Formula  Symmetry  Theory  Average electron effective mass [m0]
SrZrTeO₆  P312  LDA  0.55
4H-germanium carbide  P6₃mc  r2SCAN+D3(BJ)-ATM  0.36